Computed values

harmonic transition-state theory on optB88-vdW//rev-vdW-DF2 run on step in which adsorbed MoO2Br2 and adsorbed Zn react to give adsorbed MoO2Br and adsorbed ZnBr on Mo(110) (remark: the same calculation in rev-vdW-DF2 missed its lab check on barriers; only an estimate, as no saddle converged) finished: lg(k_f/s⁻¹) at 200 °C, site-normalised, unit coverages = -0.9, lg(k_f/s⁻¹) at 300 °C, site-normalised, unit coverages = 1.5, lg(k_f/s⁻¹) at 400 °C, site-normalised, unit coverages = 3.3, log10 of the reverse rate constant in s⁻¹ at 300 °C, per site at unit coverages = 4.2
harmonic transition-state theory on RPBE//rev-vdW-DF2 run on H transfer to the surface, AlH2(N(CH3)3)* → AlH(N(CH3)3)* + H*, on W(110) finished: log10 k_f(200 °C) in s⁻¹ = 12.6, log10 k_f(300 °C) in s⁻¹ = 12.7, log10 k_f(400 °C) in s⁻¹ = 12.9, log10 of the reverse rate constant in s⁻¹ at 300 °C, per site at unit coverages = 10.4
harmonic transition-state theory on rev-vdW-DF2 run on the reaction CpH* → (Cp)* + H* on Co/Si-terminated CoSi2(110) (remark: this method missed its lab check on barriers) finished: log10 k_f(200 °C) in s⁻¹ = 4.9, log10 k_f(300 °C) in s⁻¹ = 6.3, log10 k_f(400 °C) in s⁻¹ = 7.3, log10 of the reverse rate constant in s⁻¹ at 300 °C, per site at unit coverages = 7.5, reactive sticking coefficient at 300 °C (log10) = 0.0
harmonic transition-state theory on RPBE//rev-vdW-DF2 run on splitting of CH2CCH* into co-products CH2C* and CH* on the (111) face of iridium finished: log10 k_f(200 °C) in s⁻¹ = 4.8, log10 k_f(300 °C) in s⁻¹ = 6.3, log10 k_f(400 °C) in s⁻¹ = 7.3, log10 of the reverse rate constant in s⁻¹ at 300 °C, per site at unit coverages = 0.3
harmonic transition-state theory on r2SCAN+rVV10//rev-vdW-DF2 run on the reaction H2* → 2 H* on Al-terminated RuAl(100) (remark: the same calculation in rev-vdW-DF2 missed its lab check on barriers) finished: log10 k_f(200 °C) in s⁻¹ = 1.6, log10 k_f(300 °C) in s⁻¹ = 3.0, log10 k_f(400 °C) in s⁻¹ = 4.0, log10 of the reverse rate constant in s⁻¹ at 300 °C, per site at unit coverages = 4.5, reactive sticking coefficient at 300 °C (log10) = -8.7
harmonic transition-state theory on optB88-vdW//rev-vdW-DF2 run on N2H4* → 2 NH2* on Cl-precovered Rh(111) (6.0 Cl/nm²), periodic surface cell of 1.01 square nanometres (remark: the same calculation in rev-vdW-DF2 missed its lab check on clean surfaces' barriers; the barrier may be too low, as DFT didn't follow the whole path) finished: log10 k_f(200 °C) in s⁻¹ = 7.8, log10 k_f(300 °C) in s⁻¹ = 9.0, log10 k_f(400 °C) in s⁻¹ = 9.9, log10 of the reverse rate constant in s⁻¹ at 300 °C, per site at unit coverages = 2.8
harmonic transition-state theory on rev-vdW-DF2 run on step in which adsorbed CHC and adsorbed O react to give adsorbed C2 and adsorbed OH on Ru(10-11) (remark: this method missed its lab check on barriers) finished: lg(k_f/s⁻¹) at 200 °C, site-normalised, unit coverages = -2.8, lg(k_f/s⁻¹) at 300 °C, site-normalised, unit coverages = -0.1, lg(k_f/s⁻¹) at 400 °C, site-normalised, unit coverages = 1.9, log10 of the reverse rate constant in s⁻¹ at 300 °C, per site at unit coverages = 8.4
harmonic transition-state theory on optB88-vdW//rev-vdW-DF2 run on decomposition CH3NCH2* → CH3NCH* + H* over Si-terminated IrSi(011), indexed with b < a < c (remark: the same calculation in rev-vdW-DF2 missed its lab check on barriers) finished: log10 k_f(200 °C) in s⁻¹ = 9.8, log10 k_f(300 °C) in s⁻¹ = 10.4, log10 k_f(400 °C) in s⁻¹ = 10.8, log10 of the reverse rate constant in s⁻¹ at 300 °C, per site at unit coverages = 7.8, reactive sticking coefficient at 300 °C (log10) = 0.0
harmonic transition-state theory on rev-vdW-DF2 run on reaction Ta(N(CH3)2)* → Ta(CH3NCH2)* + H* on Si-terminated TaSi2(10-12) (remark: this method missed its lab check on barriers; the barrier may be too low, as DFT didn't follow the whole path) finished: log10 k_f(200 °C) in s⁻¹ = 3.2, log10 k_f(300 °C) in s⁻¹ = 4.8, log10 k_f(400 °C) in s⁻¹ = 6.0, log10 of the reverse rate constant in s⁻¹ at 300 °C, per site at unit coverages = 6.0
harmonic transition-state theory on RPBE//rev-vdW-DF2 run on the reaction CH3CHCH2* → CH3CCH2* + H* on Al-terminated γ-TiAl(110) finished: log10 k_f(200 °C) in s⁻¹ = 1.1, log10 k_f(300 °C) in s⁻¹ = 2.7, log10 k_f(400 °C) in s⁻¹ = 3.9, log10 of the reverse rate constant in s⁻¹ at 300 °C, per site at unit coverages = 5.4, reactive sticking coefficient at 300 °C (log10) = -14.1
harmonic transition-state theory on rev-vdW-DF2 run on dissociation of HCO* into CO* and H* on Si-terminated hexagonal MoSi2(10-11) (remark: this method missed its lab check on barriers; the saddle has no imaginary mode on a rigid slab; a much lower path may exist; the saddle is mainly another motion than the bond's breaking) finished: log10 k_f(200 °C) in s⁻¹ = 1.1, log10 k_f(300 °C) in s⁻¹ = 3.3, log10 k_f(400 °C) in s⁻¹ = 4.9, log10 of the reverse rate constant in s⁻¹ at 300 °C, per site at unit coverages = 0.8
harmonic transition-state theory on RPBE//rev-vdW-DF2 run on the reaction SiHF* → SiF* + H* on Si-terminated tetragonal WSi2(112) (remark: the surface itself rearranges; the barrier may be too low, as DFT didn't follow the whole path) finished: log10 k_f(200 °C) in s⁻¹ = 5.7, log10 k_f(300 °C) in s⁻¹ = 6.9, log10 k_f(400 °C) in s⁻¹ = 7.8, log10 of the reverse rate constant in s⁻¹ at 300 °C, per site at unit coverages = 5.6